Calculated properties

r²SCAN gives C15 ZrV2 in Fd-3m a DOS within ~0.2 eV of EF of 2.046 states/eV per atom, a direction-averaged Drude plasma frequency of 4.176 eV and a ρ × λ (directional average) of 6.864 10⁻¹⁶ Ω m².

PET-OMAD-S (machine-learned potential) gives AuCu2In in P-3m1 a lowest zone-center optical phonon frequency (negative if imaginary) of 58.79 1/cm.

r²SCAN predicts that ordered Cd₀.₅Hg₀.₅Se₀.₅Te₀.₅ in R3m (remark: doubtful: it includes the strain energy of another functional's geometry) has an enthalpy of formation of -0.43 eV/atom.

GGA-PBEsol predicts that sodium thallium oxide (NaTlO₂) in R3̄m (3 GPa) (remark: without LO-TO splitting) has a highest optical phonon frequency at Γ of 435 1/cm.